Calculated properties

In2TeSe in P-6m2 / BLYP+D3(BJ) / wavenumber of the lowest-lying optical phonon at the Brillouin zone centre (negative if imaginary): 27.14 1/cm
Nb3TaMo4 in P4/mmm / MACE-MPA-0 (machine-learned potential) / wavenumber of the lowest-lying optical phonon at the Brillouin zone centre (negative if imaginary): 53.06 1/cm
BaAl2SnO6 in P4/mmm / SevenNet-0 (machine-learned potential) / wavenumber of the lowest-lying optical phonon at the Brillouin zone centre (negative if imaginary): -80.48 1/cm
Pt16BiAs in C2/m / PET-OMat-S (machine-learned potential) / wavenumber of the lowest-lying optical phonon at the Brillouin zone centre (negative if imaginary): -68.00 1/cm
CrCo7 in P-6m2 / PBEsol (remark: doubtful) / wavenumber of the lowest-lying optical phonon at the Brillouin zone centre (negative if imaginary): 134.2 1/cm
La3Pt2AuIn3 in P-62m / SevenNet-l3i5 (machine-learned potential) / wavenumber of the lowest-lying optical phonon at the Brillouin zone centre (negative if imaginary): 51.19 1/cm
BaBe2CdB2O6F2 in P-3 / PET-OMat-S (machine-learned potential) / wavenumber of the lowest-lying optical phonon at the Brillouin zone centre (negative if imaginary): 76.88 1/cm
ScAgGa in P-6m2 / PBEsol / wavenumber of the lowest-lying optical phonon at the Brillouin zone centre (negative if imaginary): 94.11 1/cm / reflectivity at 589 nm: 48.58 % / optical constant n at 589 nm: 2.123 / extinction coefficient κ (λ = 589 nm): 2.600 / optical constant n at 193 nm: 1.133 / extinction coefficient κ (λ = 193 nm): 2.181
TaCoNi in Cmcm / HISS / wavenumber of the lowest-lying optical phonon at the Brillouin zone centre (negative if imaginary): 121.9 1/cm
Co3AgRu3 in I4mm / PET-OMat-S (machine-learned potential) / wavenumber of the lowest-lying optical phonon at the Brillouin zone centre (negative if imaginary): 68.47 1/cm
HfTi2C in Cmmm / PET-OMat-S (machine-learned potential) / wavenumber of the lowest-lying optical phonon at the Brillouin zone centre (negative if imaginary): 135.9 1/cm
FeNiAl2 in P4/mmm / r2SCAN / wavenumber of the lowest-lying optical phonon at the Brillouin zone centre (negative if imaginary): 203.5 1/cm
YIrAl in P-62m / PET-OMat-S (machine-learned potential) / wavenumber of the lowest-lying optical phonon at the Brillouin zone centre (negative if imaginary): 77.47 1/cm
C6H14Fe2N4O4Te2 in P-1 / rVV10 / wavenumber of the lowest-lying optical phonon at the Brillouin zone centre (negative if imaginary): 35.58 1/cm
CsCl-type RuGa, (001) plane strained biaxially by +1.5% / r2SCAN (remark: doubtful: the result may have an error that comes from the set-up or the analysis) / wavenumber of the lowest-lying optical phonon at the Brillouin zone centre (negative if imaginary): 210.1 1/cm
ScZrBi in I4/mmm / vdW-DF2 / wavenumber of the lowest-lying optical phonon at the Brillouin zone centre (negative if imaginary): 54.11 1/cm